Computed values

Ag (elemental silver) (Fm$\bar{3}$m, cubic), Co on Ag's site at the 1/2⟨110⟩ edge dislocation, 1/2⟨110⟩(111) slip system, dislocation line along ⟨112⟩, one defect every 9.9 Å along the dislocation / PBEsol / d$_{NN}$(Co) at the dislocation core 2.65 angstrom / net charge of Co at the dislocation core from Löwdin population analysis 0.12 e / local magnetic moment of Co at the dislocation core (Hirshfeld partitioning) 1.63 Bohr magnetons / core-centre distance of the minimum-energy site 5.5 angstrom / ΔV/V (Voronoi) of its most favorable site in the clean core -2.0 %
Zr (zirconium) (P6$_{3}$/mmc, hexagonal), Co on Zr's site at the I2 stacking fault on (0001) / r²SCAN / d$_{NN}$(Co), site closest to fault plane 3.111 angstrom / nearest-neighbor distance of Co far from the fault 2.803 angstrom / relaxation volume far from the fault -11.5 Å^3